Task: estimate the LAK + Landauer transport result for Al at the (10-11)[1-210] symmetric tilt grain boundary in hcp Ru (substituting for Ru, 7.6 solute atoms per nm²) (remark: the same calculation in r2SCAN missed its lab check on pure metals' clean boundaries; may not be converged).
Answer: specific resistance added to the clean boundary's 0.277 fΩ m², specific resistance 0.565 fΩ m², mean electron reflection probability 47.9 % and Landauer conductance per area 0.8474 ×10¹⁵ S/m²

Q: What does LDA on r2SCAN geometries give for slip by 1/6[11-2] on the (111) plane in indium monophosphide (space group F-43m) (glide set, 2% biaxial compressive strain in the slip plane) (remark: not checked against measurements)?
A: The unstable stacking fault energy (relaxed only along the normal) is 1239 mJ/m² and the fault energy after the whole slip (relaxed only along the normal) is 19.7 mJ/m².

Task: estimate the optB88-vdW//r2SCAN+rVV10 result for the reaction Mo(PhEt)2 → Mo(PhEt)* + PhEt* (Mo(PhEt)2 = bis(ethylbenzene)molybdenum) at a full inhibitor layer of pyridine (bound by pyridine → C5H4N* + ½ H2; 4.6 per nm²), less one molecule per cell, on clean (110) surface of molybdenum (simulation cell cross-section 1.54 nm²) (remark: not checked against measurements; a structure isn't fully relaxed; from a constrained structure, not a true saddle).
Answer: transition-state energy (relative to the separated reactants) 4.67 eV and shift of the transition-state energy by the inhibitor (inhibited less uninhibited surface, each at its best site) 7.60 eV

Q: What does r2SCAN meta-GGA give for an In atom (bonded to 5 O at 2.02 to 2.25 Å) in amorphous ternary oxide containing indium and gallium in a mole ratio of 3 to 1 (melt-quench model no. 3, without defects) (remark: such values missed their lab check, which had only other elements; a learned potential made the glass; the sign means little, as η is near 1)?
A: The quadrupole coupling C_Q of ¹¹⁵In is -259 MHz and the field-gradient asymmetry η is 1.

Task: estimate the PBEsol ΔSCF on r2SCAN geometries result for an O atom (bonded to 2 Hf at 1.99 to 2.00 Å and 1 Ti at 2.04 Å; 2.1 Å into the monoclinic HfO2(001) from the electrode's outer plane) in a stack of m-HfO2(001) with TiN(111) top and bottom electrodes (remark: atoms' shifts narrowly missed their lab check; one small model of the interface; the oxide's binding energies are probably too high).
Answer: core-level O 1s binding energy (from the Fermi level, calibrated to one measured line) 531.14 eV

Task: estimate the transition-state theory on rev-vdW-DF2//r2SCAN+rVV10 result for the reaction MoO2Cl* + H2 → MoHO2* + HCl on AlN(0001), with NH2 on three in four of the top Al atoms and NH3 on the rest, carrying the product of N-H* + MoO2Cl2 → N-MoO2Cl* + HCl (1.00 nm² cell, gas at 10 Pa) (remark: not checked against measurements; the polar slab has an unscreened field; the precursor's own reaction is doubtful; the reference surface relaxed to a lower form).
Answer: Arrhenius activation energy of the reaction from the adsorbed state (250 °C) 1.51 eV, log10 of the rate constant of the reaction from the adsorbed state in s⁻¹ (250 °C) -5.2 and log10 of the reaction probability per collision (250 °C) -17.8

Q: What does PBEsol + harmonic transition-state theory on rescaled r2SCAN geometries and vibrations give for H diffusing interstitially in nickel monosilicide (space group Pnma) (without tunneling correction, fastest diffusion direction [010]) (remark: not checked against measurements)?
A: The log10 of the diffusivity in m²/s (100 °C) is -11.4, the log10 of the diffusivity in m²/s (400 °C) is -9.0, the log10 of the diffusivity in m²/s (800 °C) is -7.9, the activation energy of diffusion (Arrhenius slope at 400 °C) is 0.40 eV and the log10 of the diffusion prefactor D0 in m²/s (400 °C) is -6.0.

Q: What does r2SCAN meta-GGA give for O segregated at the Σ3 (112)[1-10] symmetric tilt grain boundary in fcc Cu (area per solute atom of 0.63 nm²) (remark: not checked against measurements)?
A: The free-surface segregation energy from an interstitial site in bulk Cu (negative if bound) (solute at its most stable site on either fracture surface) is -2.04 eV.